Calculated properties

We ran HSE06+rVV10 on r2SCAN+rVV10 geometries on single Ta atom on freestanding 1H-MoS2 monolayer with one S vacancy in the top S layer (deposited from above, final relaxed position, 80 atoms in the periodic sheet) and found that its HOMO energy referenced to vacuum at the atom-bearing face is -5.01 eV and its LUMO level, with the atom-side vacuum level as zero is -4.02 eV. When W (single atom) / free-standing 1L h-BN with one V_B (adsorption minimum, periodically repeated 71-atom sheet) is calculated with HSE06+rVV10 on r2SCAN+rVV10 geometries, the HOMO energy referenced to vacuum at the atom-bearing face is -4.63 eV and the LUMO level, with the atom-side vacuum level as zero is -1.77 eV. We ran r2SCAN+rVV10 on V adatom on a free-standing 1T-ZrS2 monolayer containing a single top-layer S vacancy (deposited from above, final relaxed position, 47 atoms in the periodic sheet) (remark: the spin state depends on the k-mesh) and found that its HOMO energy referenced to vacuum at the atom-bearing face is -4.93 eV and its LUMO level, with the atom-side vacuum level as zero is -4.77 eV. When one Ru atom adsorbed on free-standing monolayer h-BN perforated by a six-atom (one-ring) hole (adsorption minimum, periodically repeated 66-atom sheet) is calculated with HSE06+rVV10 on r2SCAN+rVV10 geometries, the HOMO energy referenced to vacuum at the atom-bearing face is -5.37 eV and the LUMO level, with the atom-side vacuum level as zero is -3.63 eV. When one Ti atom on free-standing monolayer h-BN with a single N vacancy (where it lands from above, in a periodic sheet of 71 atoms) is calculated with r2SCAN+rVV10, the HOMO energy referenced to vacuum at the atom-bearing face is -3.70 eV and the LUMO level, with the atom-side vacuum level as zero is -2.68 eV. When one Ni atom on a free-standing pristine ZrS2 monolayer with the octahedral 1T structure (adsorption minimum, periodically repeated 48-atom sheet) is calculated with HSE06+rVV10 on r2SCAN+rVV10 geometries, the HOMO energy referenced to vacuum at the atom-bearing face is -6.64 eV and the LUMO level, with the atom-side vacuum level as zero is -5.05 eV. We ran r2SCAN+rVV10 on one Pb atom on free-standing monolayer h-BN with a single B vacancy (where it lands, in a periodic sheet of 71 atoms) and found that its HOMO energy referenced to vacuum at the atom-bearing face is -5.34 eV and its LUMO level, with the atom-side vacuum level as zero is -4.95 eV. When single Rh atom on freestanding 1H-WS2 monolayer with two adjacent S column vacancies (four S atoms missing) (adsorption minimum, periodically repeated 77-atom sheet) is calculated with HSE06+rVV10 on r2SCAN+rVV10 geometries, the HOMO energy referenced to vacuum at the atom-bearing face is -5.85 eV and the LUMO level, with the atom-side vacuum level as zero is -4.61 eV. We ran r2SCAN+rVV10 on one Cs atom on free-standing monolayer h-BN with a divacancy (where it lands, in a periodic sheet of 70 atoms) and found that its HOMO energy referenced to vacuum at the atom-bearing face is -4.44 eV and its LUMO level, with the atom-side vacuum level as zero is -2.60 eV. When single Zr atom on free-standing monolayer 1H-MoS2 with a V_MoS6 vacancy complex (one Mo and its six S neighbours missing) (adsorption minimum, periodically repeated 74-atom sheet) is calculated with r2SCAN+rVV10, the HOMO energy referenced to vacuum at the atom-bearing face is -5.74 eV and the LUMO level, with the atom-side vacuum level as zero is -5.59 eV. When one Sn atom on free-standing monolayer 1H-MoTe2 with two Te vacancies, one in each face and as close as they can be (where it lands, in a periodic sheet of 61 atoms) is calculated with r2SCAN+rVV10, the HOMO energy referenced to vacuum at the atom-bearing face is -4.77 eV and the LUMO level, with the atom-side vacuum level as zero is -4.33 eV. When one Cr atom on free-standing monolayer 1T-PtS2 with two S vacancies, one in each face and as close as they can be (where it lands, in a periodic sheet of 46 atoms) is calculated with r2SCAN+rVV10, the HOMO energy referenced to vacuum at the atom-bearing face is -5.68 eV and the LUMO level, with the atom-side vacuum level as zero is -5.27 eV. We ran HSE06+rVV10 on r2SCAN+rVV10 geometries on one Ta atom on free-standing monolayer GaS with one S vacancy in the upper face (where it lands from above, in a periodic sheet of 63 atoms) and found that its HOMO energy referenced to vacuum at the atom-bearing face is -5.70 eV and its LUMO level, with the atom-side vacuum level as zero is -3.79 eV. When single Zn atom on free-standing monolayer 1H-MoS2 with a V_MoS6 vacancy complex (one Mo and its six S neighbours missing) (adsorption minimum, periodically repeated 74-atom sheet) is calculated with HSE06+rVV10 on r2SCAN+rVV10 geometries, the HOMO energy referenced to vacuum at the atom-bearing face is -6.16 eV and the LUMO level, with the atom-side vacuum level as zero is -5.48 eV. When Al single atom on free-standing 1L h-BN with a four-atom vacancy cluster (one N plus three neighbours) terminated by 6 H, one per rim atom (adsorption minimum, periodically repeated 74-atom sheet) is calculated with r2SCAN+rVV10, the HOMO energy referenced to vacuum at the atom-bearing face is -3.43 eV and the LUMO level, with the atom-side vacuum level as zero is -2.27 eV. When Fe (single atom) / free-standing 1L h-BN with one V_N (deposited from above, final relaxed position, 71 atoms in the periodic sheet) is calculated with r2SCAN+rVV10, the HOMO energy referenced to vacuum at the atom-bearing face is -3.84 eV and the LUMO level, with the atom-side vacuum level as zero is -2.54 eV. We ran HSE06+rVV10 on r2SCAN+rVV10 geometries on isolated Ag atom on substrate-free 1T-HfS2 single layer with a cross-layer S vacancy pair on nearest-neighbour top and bottom sites (adsorption minimum, periodically repeated 46-atom sheet) and found that its HOMO energy referenced to vacuum at the atom-bearing face is -4.94 eV and its LUMO level, with the atom-side vacuum level as zero is -4.65 eV. We ran r2SCAN+rVV10 on single Cr atom on free-standing monolayer 1H-MoSe2 with a V_MoSe6 vacancy complex (one Mo and its six Se neighbours missing) (adsorption minimum, periodically repeated 74-atom sheet) and found that its HOMO energy referenced to vacuum at the atom-bearing face is -5.42 eV and its LUMO level, with the atom-side vacuum level as zero is -5.17 eV. We ran r2SCAN+rVV10 on h-BN monolayer, free-standing, with a 21.8° tilt grain boundary of 5- and 7-membered rings with like-atom N-N bonds, and one Co atom (deposited from above, final relaxed position, 96 atoms in the periodic sheet) (remark: the cell has a second, opposite boundary) and found that its HOMO energy referenced to vacuum at the atom-bearing face is -3.94 eV and its LUMO level, with the atom-side vacuum level as zero is -2.29 eV. When Bi single atom on pristine 1H-phase MoSe2 monolayer, free-standing (adsorption minimum, periodically repeated 81-atom sheet) is calculated with r2SCAN+rVV10, the HOMO energy referenced to vacuum at the atom-bearing face is -5.15 eV and the LUMO level, with the atom-side vacuum level as zero is -3.96 eV. We ran HSE06+rVV10 on r2SCAN+rVV10 geometries on one Rh atom on free-standing pristine monolayer h-BN, at 4% biaxial tension (adsorption minimum, periodically repeated 72-atom sheet) and found that its HOMO energy referenced to vacuum at the atom-bearing face is -5.15 eV and its LUMO level, with the atom-side vacuum level as zero is -2.51 eV. We ran HSE06+rVV10 on r2SCAN+rVV10 geometries on one Ni atom on free-standing monolayer 1T-HfSe2 with two Se vacancies, one in each face and as close as they can be (where it lands, in a periodic sheet of 46 atoms) (remark: the spin state depends on the k-mesh) and found that its HOMO energy referenced to vacuum at the atom-bearing face is -5.00 eV and its LUMO level, with the atom-side vacuum level as zero is -4.71 eV. When single Zr atom on freestanding 1H-WS2 monolayer with one S vacancy in the top S layer (deposited from above, final relaxed position, 80 atoms in the periodic sheet) is calculated with r2SCAN+rVV10, the HOMO energy referenced to vacuum at the atom-bearing face is -5.29 eV and the LUMO level, with the atom-side vacuum level as zero is -3.63 eV. When individual Ni atom on a free-standing 1H-MoSe2 membrane with a single-atom Mo vacancy (adsorption minimum, periodically repeated 80-atom sheet) is calculated with r2SCAN+rVV10, the HOMO energy referenced to vacuum at the atom-bearing face is -5.25 eV and the LUMO level, with the atom-side vacuum level as zero is -4.68 eV.